When C1 Mn3 Zn3 (space group #57) is calculated with DFT (PBEsol), the volume is 11.1 Å^3/atom. We ran r²SCAN+rVV10 on As3 Cr2 In1 (space group #164) and found that its largest atomic magnetic moment is 3.02 Bohr magnetons, its saturation magnetization is 0.00 T, its absolute value of the spin polarization at EF is 0.00 % and its energy change from FM to the most stable non-FM ordering is -45 meV per magnetic atom.